crystal  symmetry  system  theory  remark  result  observed
1T-HfSe2  -  Bi(Se) defect, site fraction 1/18  PBE+D3(BJ)  doubtful  substitution energy 2.61 eV  -
HfTiGe2Si2  F222  (110) surface, 8.7 Å film  r²SCAN  -  theoretical band gap 0.00 eV  -
ullmannite-type PdSbS  P213  -  r²SCAN  -  density of states within about 0.4 eV of the Fermi level 0.378 states/eV per atom  -
(11-20) Hg3Zn2Se2Te3 surface  R3m  6.7 Å thick film  GGA-PBE  -  mean distance to the nearest neighbour 2.626 Å; distance between the film's outermost nuclei 5.132 Å; shortest distance between two atoms 2.422 Å  -
(11-20) Li2CdZnP2 surface  R3m  8.4 Å thick film  WC  -  surface energy 0.70 J/m2  -
Ga2AsCl  Pmn21  -  GGA-PBEsol  -  lattice constant a 3.945 Å; lattice constant b 5.708 Å; lattice constant c 9.238 Å; density 3.989 g/cm³; mean distance to the nearest neighbour 2.426 Å; mean distance from Cl to its 3 nearest neighbours 2.539 Å  -
(11-20) InGaAlP3 surface  P3m1  6.0 Å thick film  LDA  -  theoretical smallest direct gap 0.645 eV  -
(111) α-Al surface  -  11.5 Å thick film  WC  -  theoretical band gap 0.00 eV  bulk Al (Fm-3m): band gap 0 eV (a metal, no gap)
2H β-GaSe  -  two-dimensional structure, N = 3 layers  HSE06@PBE  -  electron affinity 3.70 eV  GaSe (phase not stated): electron affinity 3.35 eV
Na2Zn2AsSb  P4mm  Li(Zn) defect, doped with 12.5% lithium  GGA-PBEsol  -  density of states within about 0.4 eV of the Fermi level 0.144 states/eV per atom  -
InSb  -  (110) film, about 9 Å thick, with As for the outermost Sb  PBEsol+D3(BJ)  -  ionization energy 4.72 eV  -
(100) CoPd surface  Pmmn  7.9 Å thick film  LDA  doubtful: it includes the strain energy of another functional's geometry  surface energy 2.57 J/m2  -
(10-10) Ti2CN surface  P-3m1  10.4 Å thick film  r²SCAN  doubtful: it includes the strain energy of another functional's geometry  surface energy 2.59 J/m2  -
(100) GeSi2C2Sn surface  I-4m2  3.5 Å thick film  GGA-PBEsol  -  ionization energy 3.83 eV  -
CsBrF6  R-3  (11-20) surface, 11.9 Å film  GGA-PBEsol  -  surface energy 0.06 J/m2  -
LaFePtSi2  I-4m2  -  GGA-PBE  -  density of states within about 0.2 eV of the Fermi level 0.558 states/eV per atom  -